{"compound": "O_3≡Si• defect near the SiO2/Si(001) interface (model 4)", "system": "3.8 Å into the amorphous SiO2 from interface 1, total charge +1, reaction: Si-H + H on an anion → bare Si + H2", "method": "r²SCAN + transition-state theory with a kT/h prefactor", "remark": "one path at one site in one model; the bonds that change differ from those named; the reactants have a lower arrangement; the same calculation in HSE06 missed its lab check", "decadic logarithm of the forward rate constant in 1/s, corrected for zero-point energy, at 125 °C": 8.9, "decadic logarithm of the forward rate constant in 1/s, corrected for zero-point energy, at 400 °C": 10.8}
{"compound": "an O vacancy near the interface of SiO2 on the polar faces of GaN", "system": "1.2 Å into the amorphous SiO2 from interface 1, the Ga face, (0001), of GaN against SiO2, total charge +2, reaction: H in the O vacancy + H on a nearby anion → the vacancy + H2", "method": "r²SCAN + transition-state theory with a kT/h prefactor", "remark": "one path at one site in one model; an end point may not be fully relaxed; not checked against measurements", "decadic logarithm of the forward rate constant in 1/s, corrected for zero-point energy, at 125 °C": 7.8, "decadic logarithm of the forward rate constant in 1/s, corrected for zero-point energy, at 400 °C": 10.1, "zero-point-corrected log10 of the reverse reaction rate in s⁻¹ at 125 °C": 3.3, "zero-point-corrected log10 of the reverse reaction rate in s⁻¹ at 400 °C": 7.5}
{"compound": "Ge dangling bond (back-bonds to two Ge and one Si) near the interface of SiO2 on strain-relaxed Si0.25Ge0.75(001)", "system": "0.5 Å into the Si0.25Ge0.75 from interface 2, total charge 0, reaction: Ge-H + H2O → Ge-OH + H2", "method": "RPBE + transition-state theory with a kT/h prefactor", "remark": "one path at one site in one model; not checked against measurements", "decadic logarithm of the forward rate constant in 1/s, corrected for zero-point energy, at 125 °C": -10.1, "decadic logarithm of the forward rate constant in 1/s, corrected for zero-point energy, at 400 °C": -0.5}
{"compound": "O monovacancy near the interface of HfO2-capped, Ga-terminated GaAs(001)", "system": "0.1 Å into the GaAs from interface 1, the upper cation-terminated (001) face of GaAs against HfO2, total charge 0, reaction: the O vacancy + H2 → 2 H on its cations", "method": "r²SCAN + transition-state theory with a kT/h prefactor", "remark": "one path at one site in one model; not checked against measurements", "decadic logarithm of the forward rate constant in 1/s, corrected for zero-point energy, at 125 °C": -5.0, "decadic logarithm of the forward rate constant in 1/s, corrected for zero-point energy, at 400 °C": 2.6}